## intermediate in the aqueous cleavage of the In-O bond of In(OH)2(H2O)-OZn(OH)(H2O)2 (a cluster model of an oxide of In, Ga, Zn or Sn, such as IGZO or ITO) by H3PO4, 3 further explicit waters, etchant at 1 mol/L, a path on which the metal first binds the new group; at this point: with the bond whole and a new group other than water on the metal
ωB97M-V/SMD//B3LYP-D4 results
In-O Wiberg bond order (bond to the leaving group): 0.39
IAO-derived charge of the indium center: 1.53 e
IAO charge q(O) of the leaving atom: -1.03 e

## first transition state encountered when aqueous Cl⁻ breaks the In-O bond of In(OH)2(H2O)-OIn(OH)2(H2O) (a cluster representing In2O3), 3 further explicit waters, etchant at 1 mol/L, a path on which the metal first binds the new group; at this point: In-Cl forms
ωB97M-V/SMD//B3LYP-D4 results
In-O Wiberg bond order (bond to the leaving group): 0.42
WBI(In–Cl, forming): 0.15

## the first transition state in the aqueous cleavage of the In-O bond of In(OH)2(H2O)-OGa(OH)2(H2O) (a cluster model of an oxide of In, Ga, Zn or Sn, such as IGZO or ITO) by oxalic acid, 3 further explicit waters, etchant at 1 mol/L, a path on which the metal first binds the new group; at this point: In-O forms and H transfer
ωB97M-V/SMD//B3LYP-D4 results
In-O Wiberg bond order (bond to the leaving group): 0.45
IAO-derived charge of the indium center: 1.70 e
IAO charge q(O) of the leaving atom: -0.86 e
WBI(In–O, forming): 0.09

## In(OH)2(H2O)-OGa(OH)2(H2O) (solvent: water), reactant state, dash marks the bond to be attacked
ωB97M-V/SMD//B3LYP-D4 results
In-O Wiberg bond order (bond to the leaving group): 0.37
IAO-derived charge of the indium center: 1.69 e
IAO charge q(O) of the leaving atom: -0.87 e
ε_HOMO: -10.788 eV
LUMO energy level (E_LUMO, potentially a diffuse state): -0.016 eV